First-principles data

crystal & symmetry & theory & remark & formation energy referenced to the Cmc21 phases of Ag2HgSI2 and Ag2HgSeI2 [meV per atom] \\
\hline
Hg2Ag4SeSI4 & Cm & PBEsol+D3(BJ) & doubtful: it includes the strain energy of another functional's geometry & 0.487 \\